First-principles data

We ran r2SCAN on Ni6CuGa [P4/mmm] and found that its total magnetic moment per atom is 0.37 μB per atom.

When the (100) surface of tetragonal Mn2CoGa [P4_2/mnm] is calculated with r2SCAN, the WF is 4.28 eV.

We ran PBEsol on tetragonal ScTi3Mo2Al2 [P-4m2] and found that its formation energy per atom is -0.25 eV atom⁻¹.

We ran r2SCAN on orthorhombic Nb3AlC [Cmcm] and found that its incompressibility is 199 GPa.

When triclinic Na4WSe4S [P-1] (spin-paired calculation) is calculated with r2SCAN, the atomic volume is 27.7 Å3/atom.

When orthorhombic BiGaO3 [Cmc2_1] is calculated with r2SCAN+rVV10, the total magnetic moment per atom is 0.00 μB per atom.

We ran r2SCAN on cubic LiMnPtSn [F-43m] and found that its atomic volume is 15.9 Å3/atom.

We ran PET-MAD, harmonic, on a structure that the potential relaxed and DFT didn't on Zn2Ga2O5 [P21] and found that its MLIP-predicted lowest ω_opt(Γ) (< 0 if imaginary) is 41 cm⁻¹, its MLIP highest zone-center phonon frequency without the non-analytical correction is 712 cm⁻¹, its lowest phonon frequency at cell-doubling wavevectors from a machine-learning potential (negative if imaginary) is 15 cm⁻¹, its largest imaginary phonon frequency from a machine-learning potential (given as negative, 0 if none) is 0 cm⁻¹, its upper limit of the phonon spectrum predicted by an ML potential is 722 cm⁻¹ and its average phonon frequency from a machine-learning interatomic potential is 353 cm⁻¹.

When orthorhombic Al2Se3 [Pnma] is calculated with r2SCAN+rVV10, the density is 4.16 g/cm^3 and the atomization energy per atom is 4.08 eV atom⁻¹. In the lab, Al2Se3 (phase not stated) shows a cohesive energy of 3.93 eV per atom (heats of formation). In the lab, Al2Se3 (α) shows a density of 3.9 g/cm³ (300 K).

We ran r2SCAN+rVV10 on CuGaSn2O6 [C2/m] (no spin) and found that its density is 6.50 g/cm^3, its atomization energy per atom is 4.85 eV atom⁻¹ and its Fermi-level density of states is 0.019 per eV per atom.

We ran r2SCAN on trigonal VWSn2 [P-3m1] and found that its maximum local moment m_max is 1.46 μB, its spontaneous magnetization is 0.02 T and its abs((N_↑ − N_↓)/(N_↑ + N_↓)) at E_F is 2 %.

When tetragonal Fe4Co4PtGa [P4/mmm] is calculated with r2SCAN, the atomic volume is 12.0 Å3/atom.